First-principles data

Within an optimally tuned hybrid (PBE-based), CdSiP2 chalcopyrite is found to have a tuned short-range Hartree–Fock exchange fraction of 22.7 % and a Wannier spread Ω of the orbital used for tuning of 3.26 Å².
MgGaAlO4 (#74) was studied in r²SCAN, where its V/N equals 10 A^3/atom.
Within r²SCAN, the (10-11) surface of Cs9Pd5C5 (#148) is found to have a workfunction of 1.6 eV.
Within r²SCAN, the (01-11) surface of La7Ti8Sb8O45(BO3) (P3) is found to have a surface energy per unit area of 0.9 J/m².
Mo6AlSi (Pm-3) was studied in r²SCAN, where its total magnetic moment per atom equals 0.0 μB per atom.
Ta2PtS6 (#9) was studied in r²SCAN+rVV10, where its mass per unit volume equals 6.79 g/cm³, its decomposition energy ΔE_d (compound minus competing phases) equals 21 meV per atom, its cohesive energy (E_coh) equals 5.56 eV/atom and its DOS(E_F) equals 0.09 per eV per atom.
Hg2ZnS3 (#36) was studied in r²SCAN+rVV10, where its shear elastic modulus equals 19 GPa and its Young's modulus equals 52 GPa.
Within r²SCAN+rVV10, the (111) surface of ScAsS (#129) is found to have a surface energy per unit area of 0.8 J/m².
Within r²SCAN, CsMg2RhTa3O11(OH) (#2) is found to have a total magnetic moment per atom of 0.0 μB per atom.
Within r²SCAN, MgNiIr (Imma) is found to have an E_form of -0.3 eV/atom.
Within the study of adsorption in HSE06+D4 (starting from r²SCAN's structures), the (0001) surface of TaPt9Ga2 (#164) is found to have an adsorption energy ΔE_H calculated with HSE06+D4 of -0.99 eV, an adsorption energy ΔE_S calculated with HSE06+D4 of -1.84 eV and an E_ads(H) − E_ads(S) (HSE06+D4) of 0.85 eV.
Sr4AcAsSe4 (#129) was studied in r²SCAN+rVV10, where its total magnetic moment per atom equals 0.0 μB per atom.
The (01-1) surface of PdGa5Al3O14 (#1) was studied in r²SCAN, where its surface energy per unit area equals 1.1 J/m².
Within r²SCAN, Ni2GaSi2 (P4/mmm) is found to have an E_form of -0.3 eV/atom.
CaMn2Ga2C (P4/mmm) was studied in r²SCAN, where its V/N equals 15 A^3/atom.
Ga2O3 (Ia-3) (ion: H, by: interstitial, directions: 3) was studied in a learned potential (on structures that it relaxed and DFT didn't), where its ML-potential 3D percolation barrier for interstitial H migration equals 0.56 eV.